{"formula": "tetragonal Au₅La", "sg": "P4/mmm", "xc": "HSE", "lowest optical phonon at the zone centre (negative if imaginary) [cm⁻¹]": 44.62}
{"formula": "Y3Sc2InN6", "sg": "C2/m", "xc": "PET-MAD-S 1.6 (machine-learned potential)", "lowest optical phonon at the zone centre (negative if imaginary) [cm⁻¹]": 107.5}
{"formula": "tetragonal MgPb₂S₂Se", "sg": "I4/mmm", "xc": "PET-MAD-S 1.6 (machine-learned potential)", "lowest optical phonon at the zone centre (negative if imaginary) [cm⁻¹]": 36.40}
{"formula": "rhombohedral Cu₃Pt₂", "sg": "R3̄m", "case": "under biaxial strain of +1.2% in the (0001) plane", "xc": "GGA-PBEsol", "lowest optical phonon at the zone centre (negative if imaginary) [cm⁻¹]": 48.93}
{"formula": "ZnAlSiN3", "sg": "P21", "xc": "HSE", "lowest optical phonon at the zone centre (negative if imaginary) [cm⁻¹]": 157.6}
{"formula": "monoclinic Ga₃SeS", "sg": "P2/m", "xc": "r²SCAN", "lowest optical phonon at the zone centre (negative if imaginary) [cm⁻¹]": 38.23}
{"formula": "hexagonal SnPtLa", "sg": "P6̄m2", "xc": "HSE", "lowest optical phonon at the zone centre (negative if imaginary) [cm⁻¹]": 79.79}
{"formula": "hexagonal ZnLuIn", "sg": "P6̄2m", "case": "constrained to the MgLuZn lattice", "xc": "r²SCAN", "lowest optical phonon at the zone centre (negative if imaginary) [cm⁻¹]": 71.45}
{"formula": "tetragonal AlIn₄AuTe₈", "sg": "P4̄2m", "xc": "PET-OMAD-S (machine-learned potential)", "lowest optical phonon at the zone centre (negative if imaginary) [cm⁻¹]": 23.70, "mean lattice thermal conductivity at 300 K [W/(m K)]": 0.717, "lattice thermal conductivity across the c axis at 300 K [W/(m K)]": 0.863, "lattice thermal conductivity along the c axis at 300 K [W/(m K)]": 0.425, "mean lattice thermal conductivity at 300 K with a single isotope of each element [W/(m K)]": 0.721}
{"formula": "tetragonal ZrBaO₃", "sg": "I4/mcm", "case": "under biaxial strain of +1.5% in the (001) plane", "xc": "r²SCAN", "remark": "doubtful", "lowest optical phonon at the zone centre (negative if imaginary) [cm⁻¹]": -25.20, "mean electronic relative permittivity": 4.482, "long-wavelength refractive index (mean over directions)": 2.117, "birefringence (extraordinary less ordinary index)": 0.007, "observed": "unstrained ZrBaO3 (Pm-3m): electronic permittivity 4"}
{"formula": "orthorhombic Ir₃Cu", "sg": "Cmmm", "case": "-2.4% [100] uniaxial strain", "xc": "HSE", "lowest optical phonon at the zone centre (negative if imaginary) [cm⁻¹]": 67.24}
{"formula": "orthorhombic HgPb₃SeTe₃", "sg": "Amm2", "xc": "HISS", "lowest optical phonon at the zone centre (negative if imaginary) [cm⁻¹]": 28.88}